Computed values

r2SCAN+rVV10 gives Mo(110) in contact with HfO<sub>2</sub>(001) (tetragonal zirconia type) (remark: this method failed a lab check: a work of adhesion's change between two substrates) a work of separation of 2.12 J/m², a work of adhesion (at most twice the metal's surface energy) of 2.12 J/m² and a contact angle of 112 degrees. r2SCAN+rVV10 predicts that W(110) on Ru-ended RuSi(111) (caesium chloride structure) has a work of separation of 4.62 J/m², a work of adhesion (at most twice the metal's surface energy) of 4.62 J/m², a contact angle of 80 degrees and a spacing of 2.06 Å. r2SCAN+rVV10 predicts that R-3m AgScO2(11-20) on P42/nmc ZrO2(101) has a work of separation of 1.34 J/m², a shortest distance across of 2.00 Å and an interface dipole of -1.30 eV. r2SCAN+rVV10 gives Rh(001) in contact with zircon-structured HfSiO<sub>4</sub>(100) (remark: this method failed a lab check: a work of adhesion's change between two substrates) a work of separation of 1.24 J/m², a work of adhesion (at most twice the metal's surface energy) of 1.24 J/m² and a contact angle of 127 degrees. r2SCAN+rVV10 predicts that a NiSi<sub>2</sub>(110)/MgF<sub>2</sub>(110) stack (remark: this method failed a lab check: work of separation) has a work of separation of 0.35 J/m². r2SCAN+rVV10 gives Ni(001) in contact with rock salt-structured ZrN(001) a work of separation of 3.28 J/m², a work of adhesion (at most twice the metal's surface energy) of 3.28 J/m², a contact angle of 83 degrees and a spacing of 2.17 Å. r2SCAN+rVV10 predicts that Pm-3m Ti3InN(100) on P-4m2 InGaSb2(001) [zincblende (100)] (remark: this method failed a lab check: work of separation) has a work of separation of 2.16 J/m². r2SCAN+rVV10 gives a LaRu<sub>2</sub>(110)/rhombohedral Ga<sub>2</sub>O<sub>3</sub>(01-12) stack (remark: this method failed a lab check: work of separation) a work of separation of 2.26 J/m². r2SCAN+rVV10 predicts that a WN(0001)/PdGa(100) stack has a work of separation of 3.89 J/m², a shortest distance across of 2.53 Å and a contact potential of 0.73 eV. r2SCAN+rVV10 predicts that Cu(001) in contact with ruthenium diboride-structured RuB<sub>2</sub>(110) has a work of separation of 3.48 J/m², a work of adhesion (at most twice the metal's surface energy) of 3.48 J/m², a contact angle of 44 degrees and a spacing of 1.65 Å. r2SCAN+rVV10 gives a ScRh<sub>3</sub>(100)/Y<sub>2</sub>BiO<sub>2</sub>(001) stack a work of separation of 3.60 J/m², a shortest distance across of 2.72 Å and a contact potential of -0.34 eV. r2SCAN+rVV10 gives a CsS(011)/CuAlS<sub>2</sub>(101) stack a work of separation of 0.77 J/m², a shortest distance across of 2.36 Å and an interface dipole of -3.89 eV. r2SCAN+rVV10 gives a CaS(100)/Pb<sub>2</sub>O<sub>3</sub>(10-1) stack a work of separation of 0.70 J/m², a shortest distance across of 2.28 Å and an interface dipole of -0.56 eV. r2SCAN+rVV10 gives I-42d CuBSe2(103) on I-42d CuAlS2(103) a work of separation of 1.80 J/m², a shortest distance across of 1.94 Å and an interface dipole of -0.52 eV. r2SCAN+rVV10 predicts that an YCu<sub>5</sub>(10-10)/RuAl(100) stack has a work of separation of 3.98 J/m², a shortest distance across of 2.46 Å and a contact potential of -1.10 eV. r2SCAN+rVV10 predicts that a Ti(0001)/Ba<sub>2</sub>TiO<sub>4</sub>(10-1) stack (remark: this method failed a lab check: work of separation) has a work of separation of 2.15 J/m².